At the r2SCAN level, ScNb6Sn5 (space group R-3m, no. 166) shows an absorption of a small sphere in water (400 to 700 nm) of 12 μm²/μm³ and an absorption of a small sphere in water (700 to 1350 nm) of 4.8 μm²/μm³.

According to r2SCAN, Ti3Sn (space group I4/mmm, no. 139) has an interband ε2 (3 eV) of 14 and an interband ε2 (5 eV) of 7.7.

According to r2SCAN, Ca5InGa2 (space group I4/mcm, no. 140) has a field gradient Vzz (In) of 1.80 ×10²¹ V/m², a field gradient's asymmetry (In) of 0.00, a quadrupole coupling size (In) of 33.6 MHz, a highest NQR line (In) of 5.61 MHz, a field gradient Vzz (Ga) of -7.11 ×10²¹ V/m² and a field gradient's asymmetry (Ga) of 0.27.

At the r²SCAN+rVV10 level, K3MnZr2Te6 (space group C2/m, no. 12) shows an electron mass (at 3° from a) of 0.56 m_e, an electron mass (at 3° from the normal to the ab plane) of 1.9 m_e and an electron mass (along b) of 3.2 m_e.

According to r2SCAN, FePd4CuGa2 (space group P4/mmm, no. 123) has a states at the Fermi level of 0.41 per eV per atom.

According to r2SCAN, Ta4Nb2C3As3 (space group C2/c) has a nearest neighbours (Ta–C) of 2.21 Å, a nearest neighbours (Nb–C) of 2.25 Å and a nearest neighbours (Nb–As) of 2.65 Å.

At the HSE06 level, Li2SrNiH8 (space group P-3m1, no. 164) shows a computed least direct gap of 3.03 eV and a computed band gap with spin-orbit coupling of 1.35 eV.

At the r2SCAN level, Zr2Pd2In (space group P4/mbm, no. 127) shows an elastic constant (C11) of 201 GPa, an elastic constant (C12) of 114 GPa, an elastic constant (C13) of 105 GPa, an elastic constant (C33) of 201 GPa, an elastic constant (C44) of 55.8 GPa and an elastic constant (C66) of 59.9 GPa.

According to GW (G0W0 from r²SCAN), ordered Mg0.2Cd0.8S (space group R3m, no. 160) has a computed band gap of 2.69 eV.

At the r2SCAN level, RhIr2Sn4 (space group R-3m, no. 166) shows a states at the Fermi level per eV per atom of its element (Rh 4d) of 0.43, a states at the Fermi level per eV per atom of its element (Ir 5d) of 0.38, a states at the Fermi level per eV per atom of its element (Sn 5s) of 0.049 and a states at the Fermi level per eV per atom of its element (Sn 5p) of 0.24.

At the r2SCAN level, Nb2P (space group Pnma, no. 62) shows a permittivity at 633 nm (ε1) of -0.01 and a permittivity at 633 nm (ε2) of 22.

According to r2SCAN, Ba(O2)2 (space group C2) has an electron mass (along b) of 10 m_e and an electron mass (at 7° from c) of 26 m_e.